| crystal | functional | remark | result |
|---|---|---|---|
| amorphous In60Zn27Ga13 oxide | r2SCAN+rVV10 | a learned potential made the glass | Born effective charge averaged over Ga atoms 2.89 e; Born effective charge averaged over In atoms 3.21 e; Born effective charge averaged over O atoms -2.11 e; Born effective charge averaged over Zn atoms 2.14 e |
| amorphous Ge24Se65Te11 | r2SCAN+rVV10 | a learned potential made the glass; this method failed its lab check; its conductivities tend to be low | κ at room temperature in the Allen-Feldman model 0.128 W/(m K); thermal diffusivity κ/(ρc) at room temperature 0.103 mm²/s |
| amorphous Si0.67Al0.33OxNy (N/(N+O) = 0.65) | r2SCAN+rVV10 | a learned potential made the glass; this method failed its lab check; its conductivities tend to be low | Allen–Feldman κ at 600 K 1.69 W/(m K) |
| amorphous Sn0.45Al0.28In0.27O1.725 | r2SCAN+rVV10 | a learned potential made the glass | amorphous limit of thermal conductivity (Cahill–Pohl) at room temperature 1.0 W/(m K); glass-limit thermal conductivity from Cahill's formula for T ≫ Θ_D 1.2 W/(m K); longitudinal wave velocity 5.61 km s⁻¹; shear wave speed 2.88 km s⁻¹ |
| amorphous Ge48Sb14Te38 | r2SCAN+rVV10 | a learned potential made the glass; its conductivities tend to be high | amorphous limit of thermal conductivity (Cahill–Pohl) at room temperature 0.33 W/(m K); glass-limit thermal conductivity from Cahill's formula for T ≫ Θ_D 0.34 W/(m K); longitudinal wave velocity 2.80 km s⁻¹; shear wave speed 1.56 km s⁻¹ |
| amorphous Se85Si15 | HSE | a learned potential made the glass | theoretical bandgap energy with band tails omitted 2.471 eV |
| amorphous Al0.39Si0.31Hf0.21Zr0.09OxNy (N/(N+O) = 0.44) | r2SCAN+rVV10 | a learned potential made the glass | amorphous limit of thermal conductivity (Cahill–Pohl) at room temperature 1.2 W/(m K); glass-limit thermal conductivity from Cahill's formula for T ≫ Θ_D 1.5 W/(m K); longitudinal wave velocity 6.55 km s⁻¹; shear wave speed 3.61 km s⁻¹ |
| amorphous Ge36S22Se42 | r2SCAN+rVV10 | a learned potential made the glass | ε_∞ 6.01; ε(0) 8.99 |